Simulation summary

Q: What does PBEsol give for Hf$_5$CrN$_6$ (hafnium chromium nitride) [P4/mmm]?
A: The ΔH$_f$ is -1.74 eV/atom.

Q: What does rSCAN give for SnGe2SiO8 [Imm2] (at 4 GPa)?
A: The theoretical bandgap energy is 2.74 eV.